DFT results

compound	symmetry	theory	result
MgCu4Tl	F-43m	WC	bulk modulus B 115 GPa
Cs3Ag3P2	R-3m	PBEsol+D3	cell volume per atom 29.1 A^3/atom